{"compound": "elementary step SiCl2OCH(CH3)2* → CH3CH(CH3)O* + SiCl2* over Si/Ti-terminated C54-TiSi2(131) with lattice axes ordered a < b < c", "method": "rev-vdW-DF2", "remark": "the saddle has no imaginary mode on a rigid slab; the barrier may be too low, as DFT didn't follow the whole path", "O-Si distance in the transition state (breaking bond) [Å]": 2.67, "net Bader charge on the adsorbate in the transition state [e]": -0.92, "zero-point correction to the forward barrier [eV]": -0.03}